Calculated properties

Cs2ThW3O12 (space group R-3m) was studied in r2SCAN meta-GGA, where its mean net atomic charge of Cs from Bader analysis equals 0.92 e, its mean net atomic charge of Th from Bader analysis equals 2.82 e, its mean net atomic charge of W from Bader analysis equals 3.20 e and its mean net atomic charge of O from Bader analysis equals -1.19 e.
RaCaMgP2 (space group Cmc21) was studied in r²SCAN+rVV10, where its mean net atomic charge of Ra from Bader analysis equals 1.36 e, its mean net atomic charge of Ca from Bader analysis equals 1.40 e, its mean net atomic charge of Mg from Bader analysis equals 1.57 e and its mean net atomic charge of P from Bader analysis equals -2.17 e.
HfTi6Sn (space group Amm2) was studied in r2SCAN meta-GGA, where its electronic density of states N(EF) with SO coupling equals 0.76 per eV per atom.
Within r2SCAN meta-GGA, Li2PbTa2O7 (space group I4/mmm) is found to have a conduction-band effective mass parallel to the ab plane of 0.32 m_0.
Within r2SCAN meta-GGA, Sc8CN3 (space group R-3m) is found to have a mean net atomic charge of Sc from Bader analysis of 1.40 e, a mean net atomic charge of C from Bader analysis of -2.39 e and a mean net atomic charge of N from Bader analysis of -2.06 e.
Ba8CoTi3Si8O32 (space group P4) was studied in r²SCAN+U, where its Pugh's ductility index (B/G) equals 2.20, its longitudinal speed of sound equals 5.70 km s⁻¹, its transverse wave speed cT equals 3.04 km s⁻¹, its average acoustic velocity equals 3.39 km s⁻¹, its Debye temperature θD equals 413 K and its glass limit of κ_lat equals 1.1 W/(m K).
RhIrSi (space group F-43m) was studied in r2SCAN meta-GGA, where its volume-normalised absorption cross-section of a small spherical particle in water over 400–700 nm equals 25 μm²/μm³ and its volume-normalised absorption cross-section of a small spherical particle in water over 700–1350 nm equals 2.5 μm²/μm³.
Within r2SCAN meta-GGA, Ba2RhZn3 (space group Fmmm) is found to have a compression modulus of 37 GPa.
Within r2SCAN meta-GGA, Sc2Ni2BiSb (space group Pm) is found to have a ΔE_hull of 2 meV per atom, a cohesive energy Ec of 4.54 eV atom⁻¹, a mass density of 7.71 g/cm^3 and a formation enthalpy with spin-orbit coupling of -0.820 eV atom⁻¹.
CsNaSr2Cl6 (space group R3) was studied in r²SCAN+rVV10 shifted to the HSE06 gap, where its real part of the refractive index at 589 nm with the electric field perpendicular to c equals 1.63 and its real part of the refractive index for E ∥ c at 589 nm equals 1.62.
Within HSE06 hybrid DFT, MnGeSe3 (space group R-3) is found to have a calculated Eg of 0.00 eV.
K8ZnTl10 (space group P4/nnc) was studied in r2SCAN meta-GGA, where its electron density-of-states effective mass equals 0.58 m_0, its 300 K effective density of conduction-band states NC equals 1.1e+19 cm^-3, its energy of the next conduction band above the lowest one equals 0.13 eV, its effective mass of a hole (m*h) equals 0.99 m_0, its valence-band density-of-states effective mass equals 3.1 m_0 and its valence band effective density of states Nv at 300 K equals 1.4e+20 cm^-3.